At the HSE06@PBE level, La2 O6 Se1 (C2/c) shows a theoretical energy band gap of 5.1 eV. At the GW (G₀W₀@PBEsol) level, KTlTiF6 (P3m1) shows a theoretical energy band gap of 7.5 eV.